Calculated properties

PET-MAD-S 1.6 (machine-learned potential) run on CdSiN2 [I-42d, No. 122], +2.4% biaxial strain in the (001) plane finished: volume = 11.9 Å³/atom
PET-MAD-S 1.6 (machine-learned potential) run on Cd2SnZn2Te5 [Cm, No. 8] (remark: doubtful: this method may have relaxed the cell to another structure than the given one) finished: volume = 33.5 Å³/atom
MS-B86bl run on MoTlF6 [R-3, No. 148] finished: density of states within about 0.2 eV of the Fermi level = 0.704 states/eV per atom, spin polarisation near the Fermi level = 100 %, largest spin moment on one atom = 0.870 μB
MS1 run on Mg2AgAuS4 [Cmmm, No. 65] (remark: doubtful) finished: hole mass (harmonic mean over directions) = 0.609 m_e
DFT-HSE06 run on Cd4SSe2Te [Amm2], at 8 GPa finished: volume = 26.2 Å³/atom
DFT (LDA) run on FePt2Zn [P4/mmm] finished: net magnetic moment = 0.83 μB/atom
r²SCAN+D3(BJ) run on C10H8BrP3O2 [P21/m, No. 11] finished: formation energy = -0.15 eV/atom
MN15-L run on Fe7Sn [I4/mmm, No. 139], -3% uniaxial strain along [001] finished: calculated band gap = 0.00 eV